Simulation summary

1. BaS, (110) film, about 11 Å thick: PBE E_vac − E_CBM 2.08 eV
2. HfPtSSe3 in P3m1: r2SCAN+rVV10 DOS near EF (about ±0.4 eV) 0.098 states/eV per atom
3. wurtzite HgS in P63mc, (11-20) surface, 6.2 Å film: PBE (remark: doubtful: it includes the strain energy of another functional's geometry) surface energy per unit area 0.11 J m-2
4. Mg2GeSiN4 in I-4, point defect V_Si^×, 40-atom supercell, elemental reference states: LDA (remark: doubtful: it includes the strain energy of another functional's geometry) formation enthalpy 12.54 eV